Simulation summary

## product-complex minimum on the gas-phase potential energy surface for HfCl<sub>4</sub> + Si(OSiH<sub>3</sub>)<sub>3</sub> → HfCl<sub>3</sub> + SiCl(OSiH<sub>3</sub>)<sub>3</sub>, doublet; second reactant: a molecular model of an E′ centre, which is a threefold Si with an unpaired electron; surface modeled: silica
r²SCAN-D4//ωB97X-D3(BJ) results
remark: not checked against measurements; strong spin-orbit coupling is left out
298 K enthalpy referenced to the isolated reactants: -36.5 kJ/mol

## product complex of the gas-phase protolysis Ir(acac)(CO)2 + H2O2 → Ir(OOH)(CO)2 + Hacac, singlet; Hacac: acetylacetone (enol), acac: acetylacetonate
ωB97M-V//ωB97X-D3(BJ) results
remark: not checked against measurements
298 K enthalpy referenced to the isolated reactants: 31.6 kJ/mol

## reactant complex of the gas-phase reaction Ru(cyclo[CHCHCHCHN])(EtCp) + Si(OH)(NH2)3 → Ru(OSi(NH2)3)(EtCp) + cyclo[CHCHCHCHNH], singlet; second reactant: a molecular model of a silanol on nitride; surface modeled: silicon nitride
PW6B95-D3(BJ)//ωB97X-D3(BJ) results
remark: not checked against measurements
298 K enthalpy referenced to the isolated reactants: -42.0 kJ/mol

## pre-reaction complex of the gas-phase oxidative addition IrCl3 + HCl → IrHCl4, in the S = 1 spin state
PBE0-D3(BJ)//ωB97X-D3(BJ) results
remark: not checked against measurements; strong spin-orbit coupling is left out
298 K enthalpy referenced to the isolated reactants: -58.9 kJ/mol

## pre-reaction complex for the gas-phase abstraction reaction RhCl(PF3)2 + SiCl3 → Rh(PF3)2 + SiCl4, total electron spin 1/2
ωB97M-V//ωB97X-D3(BJ) results
remark: not checked against measurements
298 K enthalpy referenced to the isolated reactants: -195.0 kJ/mol

## reactant complex of the gas-phase abstraction Ru(PhEt)(chd) + H → Ru(cyclo[C(CH2CH2)CHCHCHCHCH])(chd) + H2, doublet; PhEt: ethylbenzene, chd: 1,3-cyclohexadiene
PW6B95-D3(BJ)//ωB97X-D3(BJ) results
remark: not checked against measurements
298 K enthalpy referenced to the isolated reactants: -1.8 kJ/mol

## product complex in the MoCl<sub>4</sub> + CH<sub>3</sub>Cl abstraction channel of the gas-phase MoCl<sub>5</sub> + CH<sub>3</sub> reaction, triplet electronic state
PBE0-D3(BJ)//ωB97X-D3(BJ) results
remark: not checked against measurements
298 K enthalpy referenced to the isolated reactants: -204.6 kJ/mol

## reactant complex of the gas-phase reaction Hf(CH3O)3Cp + SiH3NHSiH3 → Hf(N(SiH3)2)(CH3O)2Cp + CH3OH, singlet; second reactant: a molecular model of an imide bridge; surface modeled: silicon nitride
ωB97M-V//ωB97X-D3(BJ) results
remark: not checked against measurements
298 K enthalpy referenced to the isolated reactants: -41.0 kJ/mol

## the reactant complex of the gas-phase reaction Si(CH3)3(NHSi(CH3)3) + Si(O)(OSiH3)3 → Si(CH2)(CH3)2(NHSi(CH3)3) + Si(OH)(OSiH3)3, doublet; second reactant: a molecular model of a non-bridging oxygen, which is an Si-O radical; surface modeled: silica
r²SCAN-D4//ωB97X-D3(BJ) results
remark: not checked against measurements
298 K enthalpy referenced to the isolated reactants: -80.4 kJ/mol

## product complex of the gas-phase silylation Rh(C2H4)2Cp + SiH4 → Rh(C2H4)2(SiH3) + CpH, spin singlet
ωB97M-V//ωB97X-D3(BJ) results
remark: not checked against measurements
298 K enthalpy referenced to the isolated reactants: 3.5 kJ/mol

## post-reaction complex of the ligand exchange MoO<sub>2</sub>Br<sub>2</sub> + Al(C<sub>2</sub>H<sub>5</sub>)<sub>3</sub> → MoO<sub>2</sub>(C<sub>2</sub>H<sub>5</sub>)Br + Al(C<sub>2</sub>H<sub>5</sub>)<sub>2</sub>Br in the gas phase, spin singlet
r²SCAN-D4//ωB97X-D3(BJ) results
remark: not checked against measurements
298 K enthalpy referenced to the isolated reactants: -162.4 kJ/mol

## product complex of the gas-phase protolysis WH2Cp2 + N2H4 → WH2(NH2NH)Cp + CpH, spin singlet
r²SCAN-D4//ωB97X-D3(BJ) results
remark: not checked against measurements
298 K enthalpy referenced to the isolated reactants: 42.6 kJ/mol

## an intermediate of the gas-phase ligand exchange VOCl3 + BH3 → VH(O)Cl2 + BH2Cl, singlet, with both the old and the new bonds
r²SCAN-D4//ωB97X-D3(BJ) results
remark: not checked against measurements
298 K enthalpy referenced to the isolated reactants: -57.6 kJ/mol

## reactant complex of the gas-phase protolysis Al(CH3CH(CH3)O)(CH3)2 + HCOOH → Al(HCOO)(CH3)2 + CH3CH(CH3)OH, spin singlet
r²SCAN-D4//ωB97X-D3(BJ) results
remark: not checked against measurements
298 K enthalpy referenced to the isolated reactants: -43.4 kJ/mol

## the reactant complex of the gas-phase oxidative addition Rh(C2H4)Cp + H2O → RhH(C2H4)Cp(OH), singlet
r²SCAN-D4//ωB97X-D3(BJ) results
remark: not checked against measurements
298 K enthalpy referenced to the isolated reactants: -63.4 kJ/mol

## reactant complex of the gas-phase protolysis WH2Cp2 + HCOOH → WH2(HCOO)Cp + CpH, spin singlet
r²SCAN-D4//ωB97X-D3(BJ) results
remark: not checked against measurements
298 K enthalpy referenced to the isolated reactants: -40.5 kJ/mol

## product complex of the gas-phase ligand exchange Al(CH3CH(CH3)O)(CH3)2 + Zn(C2H5)2 → Al(CH3CH(CH3)O)(C2H5)(CH3) + Zn(C2H5)(CH3), spin singlet
PBE0-D3(BJ)//ωB97X-D3(BJ) results
remark: not checked against measurements
298 K enthalpy referenced to the isolated reactants: -89.5 kJ/mol

## product complex of the gas-phase reaction Si(CH3)3(OCH3) + Si(NH2)4 → Si(CH3)3(NHSi(NH2)3) + CH3OH, singlet; second reactant: a molecular model of an amino group; surface modeled: silicon nitride
ωB97M-V//ωB97X-D3(BJ) results
remark: not checked against measurements
298 K enthalpy referenced to the isolated reactants: 6.7 kJ/mol

## product complex of the gas-phase ligand exchange Cu(P(CH3)3)(acac) + AlH3 → CuH(P(CH3)3) + AlH2(acac), singlet; acac: acetylacetonate
PW6B95-D3(BJ)//ωB97X-D3(BJ) results
remark: not checked against measurements
298 K enthalpy referenced to the isolated reactants: -215.0 kJ/mol

## intermediate (INT) between the reactants WOCl<sub>4</sub> + BH<sub>3</sub> and the addition product WH(BH<sub>2</sub>O)Cl<sub>4</sub> in the gas phase, spin multiplicity 1, containing both the breaking and the forming bonds
PW6B95-D3(BJ)//ωB97X-D3(BJ) results
remark: not checked against measurements
298 K enthalpy referenced to the isolated reactants: -60.2 kJ/mol

## reactant complex of the gas-phase abstraction MoHCp(CO)3 + H → MoCp(CO)3 + H2, S = 1/2
r²SCAN-D4//ωB97X-D3(BJ) results
remark: not checked against measurements
298 K enthalpy referenced to the isolated reactants: -1.6 kJ/mol

## initial complex of NbBr<sub>5</sub> with AlH(CH<sub>3</sub>)<sub>2</sub> on the gas-phase ligand-exchange pathway to NbHBr<sub>4</sub> + Al(CH<sub>3</sub>)<sub>2</sub>Br, spin singlet
ωB97M-V//ωB97X-D3(BJ) results
remark: not checked against measurements
298 K enthalpy referenced to the isolated reactants: -32.0 kJ/mol

## pre-reaction complex of the gas-phase silylation IrCl3 + Si2H6 → Ir(SiH3)Cl2 + SiH3Cl, in the S = 1 spin state
PBE0-D3(BJ)//ωB97X-D3(BJ) results
remark: not checked against measurements; strong spin-orbit coupling is left out
298 K enthalpy referenced to the isolated reactants: -138.5 kJ/mol

## initial complex of AlF<sub>3</sub> with SiCl<sub>4</sub> on the gas-phase ligand-exchange pathway to AlClF<sub>2</sub> + SiCl<sub>3</sub>F, spin singlet
PBE0-D3(BJ)//ωB97X-D3(BJ) results
remark: not checked against measurements
298 K enthalpy referenced to the isolated reactants: -40.4 kJ/mol

## initial complex of WOCl<sub>4</sub> with SiH(CH<sub>3</sub>)<sub>3</sub> on the gas-phase ligand-exchange pathway to WH(O)Cl<sub>3</sub> + SiCl(CH<sub>3</sub>)<sub>3</sub>, spin singlet
PW6B95-D3(BJ)//ωB97X-D3(BJ) results
remark: not checked against measurements
298 K enthalpy referenced to the isolated reactants: -41.0 kJ/mol

## reactant complex of the gas-phase reaction HfCp2Cl2 + SiH3OH → Hf(OSiH3)CpCl2 + CpH, singlet; second reactant: a molecular model of a lone silanol, in its smallest model; surface modeled: silica
PW6B95-D3(BJ)//ωB97X-D3(BJ) results
remark: not checked against measurements
298 K enthalpy referenced to the isolated reactants: -28.3 kJ/mol

## reactant complex of the gas-phase reaction Ru(tmm)(CO)2 + Si(OH)(NH2)3 → RuH(OSi(NH2)3)(tmm)(CO)2, singlet; second reactant: a molecular model of a silanol on nitride; surface modeled: silicon nitride; tmm: trimethylenemethane
PW6B95-D3(BJ)//ωB97X-D3(BJ) results
remark: not checked against measurements
298 K enthalpy referenced to the isolated reactants: -121.8 kJ/mol

## pre-reactive complex in the gas-phase reaction of MoOCl<sub>4</sub> with SiH(OSiH<sub>3</sub>)<sub>3</sub> to form MoO(Si(OSiH<sub>3</sub>)<sub>3</sub>)Cl<sub>3</sub> and HCl, singlet; second reactant: a molecular model of a hydride; surface modeled: silica
ωB97M-V//ωB97X-D3(BJ) results
remark: not checked against measurements
298 K enthalpy referenced to the isolated reactants: -46.1 kJ/mol

## the reactant complex of the gas-phase reaction Hf(MeCp)2(CH3)2 + Si(OH)2(OSiH3)2 → Hf(OSi(OH)(OSiH3)2)(MeCp)(CH3)2 + MeCpH, singlet; second reactant: a molecular model of a geminal silanol; surface modeled: silica; MeCpH: 1-methylcyclopentadiene
PW6B95-D3(BJ)//ωB97X-D3(BJ) results
remark: not checked against measurements
298 K enthalpy referenced to the isolated reactants: -35.8 kJ/mol

## product complex in the SiCl<sub>3</sub> + NH<sub>3</sub> abstraction channel of the gas-phase SiHCl<sub>3</sub> + NH<sub>2</sub> reaction, S = 1/2
r²SCAN-D4//ωB97X-D3(BJ) results
remark: not checked against measurements
298 K enthalpy referenced to the isolated reactants: -101.2 kJ/mol

## the reactant complex of the gas-phase abstraction Ru(PhEt)(chd) + H → Ru(cyclo[CH2CHCHCHCHCH])(PhEt) + H2, doublet; PhEt: ethylbenzene, chd: 1,3-cyclohexadiene
r²SCAN-D4//ωB97X-D3(BJ) results
remark: not checked against measurements
298 K enthalpy referenced to the isolated reactants: -93.4 kJ/mol

## the reactant complex of the gas-phase reaction MoOF4 + cyclo[OSiH2OSiH2OSiH2OSiH2] → MoO(OSiH2OSiH2OSiH2OSiH2F)F3, singlet; second reactant: a molecular model of a siloxane ring of four Si; surface modeled: silica
ωB97M-V//ωB97X-D3(BJ) results
remark: not checked against measurements
298 K enthalpy referenced to the isolated reactants: -57.3 kJ/mol